RPBE//rev-vdW-DF2 predicts that dissociation of adsorbed SiBrCl$_{2}$ into SiBrCl* and Cl* on Si-terminated Mo$_{5}$Si$_{3}$(110) (remark: not checked against measurements) has a reaction energy (each species adsorbed separately) of -0.82 eV. r2SCAN+rVV10//rev-vdW-DF2 gives the elementary step Ir(acac)2* + O* → Ir(CH$_{3}$C(O)CHC(CH$_{2}$)O)(acac)* + OH* over Ir(100) (acac: acetylacetonate) (remark: this method puts whole depositions too far uphill) a reaction energy (each species adsorbed separately) of -0.91 eV. rev-vdW-DF2//r2SCAN+rVV10 gives the etch step (*Ge)GeH3 → *GeH + GeH2(g) (GeH2 leaving; once the site has reacted with 2 H2) on (111)-oriented germanium in which every top surface atom carries one H atom (cell area 1.25 nm²) (remark: r2SCAN+rVV10 missed its lab check on desorption; may include the relief of strain in an etched pit) a reaction energy (to the separated products) of 1.82 eV. optB88-vdW//rev-vdW-DF2 predicts that NH$_{3}$* → NH$_{2}$* + H* on η2-CuAl(001) (Al/Cu-terminated, axis convention b < c < a) (remark: not checked against measurements) has a reaction energy (each species adsorbed separately) of -0.50 eV. r2SCAN+rVV10//rev-vdW-DF2 predicts that the loss of one O atom from adsorbed HCOOH to the Rh(211) surface, leaving CHOH* and O*, at a CO precoverage of 9.4 per nm² (supercell area of 1.07 nm²) (remark: not checked against measurements; the slab's lower magnetic state isn't used) has a reaction energy (each species adsorbed separately) of 0.95 eV. r2SCAN+rVV10//rev-vdW-DF2 gives the reaction HfF4* + Si* → HfF3* + SiF* on Si-terminated HfSi(210) (axes b < c < a) (remark: this method puts whole depositions too far uphill) a reaction energy (each species adsorbed separately) of 1.27 eV. r2SCAN on r2SCAN+rVV10 geometries predicts that the reaction Si-OH + HBr → Si-Br + H2O of one molecule with one Si-OH bond in a-SiO$_{2}$ with OH:Si = 1:6 (Si$_{36}$O$_{75}$H$_{6}$ cell) (attack on the Si of one SiO4 unit, at a 1.62 Å bond selected for a low-lying product, leaving O attached to 1 H and 1 Si at an angle of 118°) (remark: the same calculation in r2SCAN+rVV10 missed its lab check on reaction energies; the glass is a bond-switching model) has a reaction energy (from the free gas and the empty glass, with the by-product removed to the gas, negative if favourable) of 0.30 eV. rev-vdW-DF2 on r2SCAN+rVV10 geometries gives the reaction Nb-O + CH3OH → Nb-OCH3 + H-O of one molecule with one Nb-O bond in Nb$_{2}$O$_{5}$ with an amorphous structure (mean of representative bonds, n = 3) (remark: the same calculation in r2SCAN+rVV10 missed its lab check on reaction energies; a learned potential made the glass; the search is unsure in glasses with a metal; at some sites the attacked bond doesn't fully break; the search may have missed a lower form; at some sites it includes a lasting rearrangement of the glass) a reaction energy (from the free gas and the empty glass, negative if favourable) of 0.40 eV. RPBE//rev-vdW-DF2 predicts that the Ni(PF$_{3}$)$_{4}$* → Ni(PF$_{3}$)$_{3}$* + PF$_{3}$* step on the Ni/Si-terminated NiSi(010) slab (bulk axes ordered b < a < c) (remark: this method puts whole depositions too far uphill; the surface itself rearranges; may include a sideways shift of the top layer, which this method favours) has a reaction energy (each species adsorbed separately) of -0.76 eV. HSE06-D3(BJ)//r2SCAN+rVV10 with a CCSD(T) cluster correction gives the etch step (*O)SiF(CH3)2 + HF(g) + NH3(g) → *OH + NH3(g) + SiF2(CH3)2(g) (HF breaking the last Si-O back bond, with NH3 as the proton's relay) on α-cristobalite SiO2(101) with 4.9 single silanols per nm² (1.63 nm² cell) (remark: not checked against measurements) a reaction energy (from the separated reactants to the separated products) of 0.06 eV, a reaction energy (from the separated reactants to the adsorbed products, before desorption) of -1.02 eV and a desorption energy of both gaseous products of 1.08 eV. r2SCAN+rVV10 predicts that the reaction O-H* + O-La(iPrCp)2* → (O)2La(iPrCp)* + iPrCpH (later ligand exchange; following O-H* + La(iPrCp)3 → O-La(iPrCp)2* + iPrCpH; the grafted La is bonded to one O and two OH of the surface) on hydroxylated hexagonal La$_{2}$O$_{3}$(0001) surface with 10.0 OH/nm² (1.20 nm² supercell) (remark: not checked against measurements) has a reaction energy (to the separated products) of 1.87 eV, a reaction energy (to the separated products, at the best site found) of 1.81 eV, a reaction energy (to the adsorbed products, before desorption) of 0.81 eV and a desorption energy of the gaseous product of 1.06 eV. optB88-vdW//rev-vdW-DF2 predicts that the reaction AlCpCl* → Al(Cp)* + Cl* on Al/Ru-terminated RuAl(110) (remark: this method puts whole depositions too far uphill; an adsorbate's ring lies on the surface, and has nearly left its metal) has a reaction energy (each species adsorbed separately) of 0.44 eV. r2SCAN+rVV10 predicts that the reaction AlMe3 → AlMe2* + Me* (dissociative adsorption) on bare Co(0001) (0.84 nm² cell) (remark: not checked against measurements) has a reaction energy (from the separated reactants to the product, at the best site found) of -1.94 eV. RPBE//r2SCAN+rVV10 gives the etch step SF4(g) → F (on 1 Al) + SF3 (on 1 O) (SF4 breaking its S-F bond) on bare amorphous Al2O3 (1.11 nm² cell) (remark: not checked against measurements; one patch of a glass that a learned potential made) a reaction energy (from the separated reactants to the product) of -1.46 eV. RPBE//rev-vdW-DF2 predicts that Hf(NH$_{3}$)F$_{3}$* → Hf(NH$_{2}$)F$_{3}$* + H* on Hf/N-terminated HfN(100) (remark: this method puts whole depositions too far uphill) has a reaction energy (each species adsorbed separately) of -1.34 eV. HSE06-D3(BJ)//r2SCAN+rVV10 predicts that the reaction C2H5* → H* + C2H4(g) (β-hydride elimination; the group's β H atom goes to the C atom that bore the alkyl) at the two atoms of one dimer (C-C2H5 and C-H) on otherwise H-covered diamond(001)-2×1 (1.01 nm² cell) (remark: not checked against measurements) has a reaction energy (to the separated products) of 1.08 eV. optB88-vdW//rev-vdW-DF2 predicts that the reaction AlH* → Al* + H* on Al-terminated D023-ZrAl3(110) (remark: this method puts whole depositions too far uphill) has a reaction energy (each species adsorbed separately) of -0.19 eV. RPBE//rev-vdW-DF2 gives CH$_{3}$CH$_{2}$CH$_{2}$N(CH$_{3}$)CH$_{3}$* → CH$_{3}$CHCH$_{2}$N(CH$_{3}$)CH$_{3}$* + H* on Al/Cu-terminated θ-CuAl$_{2}$(101) (remark: not checked against measurements) a reaction energy (each species adsorbed separately) of 0.67 eV. r2SCAN+rVV10 predicts that the etch step Cl2(g) → 2 Cl (each on 2 Mo) (Cl2 breaking its Cl-Cl bond) on adsorbate-free β-Mo$_{2}$N(001) (1.44 nm² supercell) (remark: not checked against measurements; r2SCAN+rVV10's magnetism here may be an artefact; the surface is metastable, as it has a lower form) has a reaction energy (from the separated reactants to the product) of -6.00 eV. r2SCAN+rVV10//rev-vdW-DF2 predicts that cleavage of SiH$_{2}$I$_{2}$* into SiH$_{2}$I* + I* on a CoSi$_{2}$(111) slab terminated by Si and pre-covered by 1.8 PF$_{3}$ per nm² (supercell area of 1.12 nm²) (remark: not checked against measurements) has a reaction energy (each species adsorbed separately) of -1.42 eV. rev-vdW-DF2 predicts that *Pt(CH$_{2}$CHCH$_{2}$) → *Pt + *CH$_{2}$CHCH$_{2}$ on Pt(111) (remark: this method puts whole depositions too far uphill) has a reaction energy (each species adsorbed separately) of 0.34 eV. PBE0-D3(BJ) on r2SCAN+rVV10 geometries gives the reaction Si-H + HBr → Si-Br + H2 of one molecule with one Si-H bond in a-SiC:H with 42 at.% H (modeled as Si$_{40}$C$_{44}$H$_{60}$) (scissile bond 1.49 Å, one site picked for a low-lying TS, Si reaction center bound to 1 H and 3 C, departing H bound to 1 Si) (remark: the same calculation in r2SCAN+rVV10 missed its lab check on reaction energies; the glass is a bond-switching model) a reaction energy (from the free gas and the empty glass, with the by-product removed to the gas, negative if favourable) of -0.78 eV. RPBE//rev-vdW-DF2 predicts that the reaction Rh(CH2CHCH2)* → Rh* + CH2CHCH2* on Si-terminated MnP-type RhSi(011) (axes b < a < c) precovered with 15.2 Si per nm² (1.58 nm² cell) (remark: this method puts whole depositions too far uphill) has a reaction energy (each species adsorbed separately) of -0.08 eV. ωB97M-V//r2SCAN+rVV10 predicts that the ligand transfer F* + SiHCl(CH3)2 → H* + SiFCl(CH3)2, which hands H to a top In atom (originally bonded to 6 F) on InF$_{3}$(01$\bar{1}$2) (1.17 nm² supercell) (remark: not checked against measurements; other bonds change too) has a reaction energy (from the separated reactants to the separated products) of -0.15 eV, a reaction energy (from the separated reactants to the adsorbed products, before desorption) of -1.05 eV and a desorption energy of the gaseous product of 0.90 eV.